[r²SCAN] Rh2Zn2Ge [P4/mbm]: PDOS(EF) of rhodium 4d orbitals per eV per atom of Rh = 0.55, PDOS(EF) of zinc 3d orbitals per eV per atom of Zn = 0.007, PDOS(EF) of germanium 4s orbitals per eV per atom of Ge = 0.078, PDOS(EF) of germanium 4p orbitals per eV per atom of Ge = 0.39